PET-MAD-S 1.6 (machine-learned potential) run on ordered Ga0.25Al0.75As0.5P0.5 in P3m1, No. 156 finished: formation enthalpy = -0.61 eV/atom
r2SCAN+D4 run on Na2AgBr3 in Immm (remark: doubtful: it includes the strain energy of another functional's geometry) finished: formation enthalpy = -1.48 eV/atom